First-principles data

NbCa₇Si₂N₉ (#11) / r²SCAN / band gap pressure coefficient -1.7 meV/GPa / theoretical slope of E_g versus the natural logarithm of volume 0.18 eV / theoretical volume deformation potential of the minimum direct band gap 0.18 eV / K 107 GPa
BaSrSi4 (Pnma) / r²SCAN / mean Bader effective charge Q_B of Ba 1.32 e / mean Bader effective charge Q_B of Sr 1.46 e / mean Bader effective charge Q_B of Si -0.69 e
Cr₂BiYO₆ (#146) / r2SCAN+U / bulk modulus 157 GPa
TlGdP₂O₈ (#119) / r2SCAN shifted to the HSE06 gap / n_∞ 1.85 / high-frequency dielectric constant 3.43 / refractive index n (λ = 589 nm) 1.89 / long-wavelength refractive-index anisotropy 0.063 / Δn(589 nm) 0.056 / ν_d 31
BeHgRbF₆ (#5) / HSE / largest magnitude of the magnetisation integrated over one Hg-centred atomic sphere 0.33 Bohr magnetons / largest magnitude of the magnetisation integrated over one F-centred atomic sphere 0.18 Bohr magnetons
V₂Sc₂O₇ (#227) / r2SCAN+U / principal EFG component V_zz at the Sc site -5.03 ×10²¹ V/m² / (V_xx − V_yy)/V_zz at the Sc site 0.00 / magnitude of the Sc quadrupole coupling constant 26.8 MHz / highest zero-field quadrupole resonance frequency of the Sc nuclei 5.73 MHz / principal EFG component V_zz at the V site -4.63 ×10²¹ V/m² / (V_xx − V_yy)/V_zz at the V site 0.00
Ti₄CSb (#15) / r²SCAN / Fermi-level DOS including spin-orbit effects 0.68 per eV per atom
chopinite magnesium phosphate (#14) / r²SCAN / m_e* 0.46 m_0
RuYSi₂ (#62) / r²SCAN / ε_2 at 3 eV excluding the intraband (Drude) term 11 / ε_2 at 5 eV excluding the intraband (Drude) term 9.3
C15H17FN2O2 (P-1) / r2SCAN+rVV10 / atomic volume 9 Å³/atom
Cu₄Sr₃Si₄ (#71) / r²SCAN / mean Bader effective charge Q_B of Sr 1.37 e / mean Bader effective charge Q_B of Cu -0.39 e / mean Bader effective charge Q_B of Si -0.63 e
Ir₃RhV₂ (#65) / r²SCAN / optical reflectivity R at 450 nm 69 % / optical reflectivity R at 550 nm 67 % / optical reflectivity R at 633 nm 67 % / optical reflectivity R at 650 nm 66 %
Na3LaAc2Te6 (C2/m) / r2SCAN+rVV10 / number of 5d electrons per lanthanum atom in filled states 1.8 / number of 4f electrons per lanthanum atom in filled states 0.2 / occupied La 4f band centre relative to the VBM -0.74 eV / number of 6d electrons per actinium atom in filled states 1.9 / number of 5f electrons per actinium atom in filled states 0.4 / occupied Ac 5f band centre relative to the VBM -1.94 eV
Y6TeSe2S3 (C2/m) / r²SCAN / Y–S nearest-neighbor distance 2.68 Å / Y–Se nearest-neighbor distance 2.95 Å / Y–Te nearest-neighbor distance 3.06 Å
CaZnSbH (P3m1) / r²SCAN / mean Bader atomic volume of calcium 14.7 Å³ / mean Bader atomic volume of zinc 16.3 Å³ / mean Bader atomic volume of antimony 38.0 Å³ / mean Bader atomic volume of hydrogen 9.3 Å³
BaReN3 (C2/c) / r²SCAN / mean Bader atomic volume of barium 25.2 Å³ / mean Bader atomic volume of rhenium 13.8 Å³ / mean Bader atomic volume of nitrogen 18.4 Å³
Mg₃P₂ (magnesium phosphide) (#167) / HSE / theoretical energy band gap 1.9 eV [measured: Mg3P2 (Ia-3): band gap 1.6 eV (approximate value)]
CaScAu2Si2 (P-6m2) / r²SCAN (remark: metallic, and in good metals electrons carry most of the heat) / ratio of bulk modulus to shear modulus 1.63 / longitudinal wave velocity 4.58 km s⁻¹ / transverse speed of sound 2.66 km s⁻¹ / average speed of sound 2.95 km s⁻¹ / characteristic Debye temperature Θ 328 K / theoretical minimum κ_L 0.77 W/(m·K)
C₈H₂CdCl₂O₄ (#14) / r2SCAN+rVV10 / E_form -0.5 eV atom⁻¹
AgNi₃Y₂Si₄ (#115) / r²SCAN (remark: metallic, and in good metals electrons carry most of the heat) / ratio of bulk modulus to shear modulus 1.92 / longitudinal wave velocity 6.20 km s⁻¹ / transverse speed of sound 3.43 km s⁻¹ / average speed of sound 3.82 km s⁻¹ / characteristic Debye temperature Θ 457 K / theoretical minimum κ_L 1.2 W/(m·K)
BiLa₆P₂S₃ (#12) / r2SCAN+rVV10 / unscreened Drude plasma energy 3.24 eV / unscreened plasma energy (minimum over polarisation directions) 2.72 eV / first (lowest) plasmon energy 1.42 eV / optical transparency window width ΔE above the plasmon 0.15 eV / solar energy absorption of an opaque layer 61 % / visible transmittance T_vis at a film thickness of 10 nm 60 %
Na4Au2BiAs (Amm2) / r2SCAN shifted to the HSE06 gap / n_∞ 3.76 / high-frequency dielectric constant 14.1 / refractive index n (λ = 589 nm) 3.95 / long-wavelength refractive-index anisotropy 1.684 / Δn(589 nm) 2.157 / direct absorption edge (α = 1 μm⁻¹) 0.97 eV
In₄Pt₂Mg (#166) / r²SCAN / Fermi-level DOS including spin-orbit effects 0.39 per eV per atom
Li3Ag3P2S8 (P1) / r²SCAN / electron m* (∥ c) 0.39 m_0 / effective electron mass at 3° to the a direction 1.0 m_0 / effective mass of electrons (2° from the normal to the a–c plane) 1.6 m_0